Computed values

compound; case; theory; remark; infrared intensity (per cell, field normal to the surface) [km/mol]
α-cristobalite SiO2(101) surface with 4.9 single silanol groups per nm²; "band of the B-O stretch of O bonded to B and Hf (mixed with the B-O stretch of OH bonded to B and Hf; B-O stretch of O bonded to B and Si; one mode per cell) at the reacting site after the step B-O-H* + HfCl4 → B-O-HfCl3* + HCl (earlier: BCl3 binds at O-H and loses Cl as HCl, then H2O replaces the grafted group's Cl with OH, releasing HCl (twice)), in-plane cell area of 1.6 nm²"; r2SCAN+rVV10; "not checked against measurements; the product may have lower forms"; 63